Calculations on a neutral Mn antisite on the La site in MnLaGe (P4/nmm) (vs. pure elements, 24 atoms/cell) with DFT (LDA) (remark: doubtful: it includes the strain energy of another functional's geometry) yield a formation energy of 2.3 eV. Calculations on a neutral Pt vacancy in AlPtTi (P6_3/mmc) (vs. pure elements, 36 atoms/cell) with OFR2 (remark: doubtful: it includes the strain energy of another functional's geometry) yield a formation energy of 3.2 eV. Calculations on a neutral S self-interstitial in La6NSe3S2 (C2/m) (vs. pure elements, 36 atoms/cell) with PET-OMAD-S (machine-learned potential) yield a formation energy of -2.2 eV. With MS0, we obtain for a neutral Na vacancy (site 2 of 2) in Na2LaTlI6 (R3) (30-atom cell, from the pure elements) (remark: doubtful: it includes the strain energy of another functional's geometry) a formation energy of 3.5 eV.